Simulation summary

* 4H-SiC, doped with 10^19.4 cm⁻³ Ga, grown at 1200 °C with anion share 1: VASP (PBEsol with hybrid band edges) log10 of the p-type carrier density in 1/cm³ 14.76, thermal ionisation energy of the acceptor 0.454 eV, dopant supersaturation 1.14 eV
* WS2, doped with 10^20.7 cm⁻³ Nb, grown at 1100 °C with anion share 1: our DFT code (r²SCAN) log10 of the p-type carrier density in 1/cm³ 20.70, dopant supersaturation 0.00393 eV
* Al-doped 4H-SiC (10^20 cm⁻³) grown at 2175 °C with an anion share of 1: our DFT code (r²SCAN) log10 of the p-type carrier density in 1/cm³ 19.40, thermal ionisation energy of the acceptor 0.160 eV, log10(compensating charge concentration [cm^-3]) 15.14, dopant supersaturation -0.661 eV
* 1200 °C-grown Si with 10^19.15/cm³ B doping and 10^19.1/cm³ As co-doping: VASP (PBEsol with hybrid band edges) log10 of the p-type carrier density in 1/cm³ 18.19, thermal ionisation energy of the acceptor 0.0274 eV, dopant supersaturation -0.348 eV
* ZnTe containing 10^16.9 Li atoms/cm³, grown at 650 °C and anion richness 1 (0 = anion-poor, 1 = anion-rich): VASP (PBEsol with hybrid band edges) log10 of the p-type carrier density in 1/cm³ 16.94, thermal ionisation energy of the acceptor 0.0447 eV, log10(compensating charge concentration [cm^-3]) 14.87, dopant supersaturation -0.661 eV
* 10^19.15 cm⁻³ Ga-doped Si after growth at 700 °C in 10^−3.5 bar of hydrogen followed by an anneal at 400 °C: our DFT code (r²SCAN) log10 of the p-type carrier density in 1/cm³ 19.15, log10 of the solubility limit in cm⁻³ 19.67, dopant supersaturation -0.185 eV
* ZnTe containing 10^17.5 As atoms/cm³, grown at 920 °C and anion richness 0.38 (0 = anion-poor, 1 = anion-rich): VASP (PBEsol with hybrid band edges) log10 of the p-type carrier density in 1/cm³ 17.44, log10(compensating charge concentration [cm^-3]) 14.36, dopant supersaturation -0.828 eV
* GaSe, doped with 10^17.25 cm⁻³ As and 10^16 cm⁻³ O, grown at 710 °C with anion share 1: VASP (PBEsol with hybrid band edges) log10 of the p-type carrier density in 1/cm³ 15.24, thermal ionisation energy of the acceptor 0.265 eV, log10(compensating charge concentration [cm^-3]) 16.43, dopant supersaturation -0.0975 eV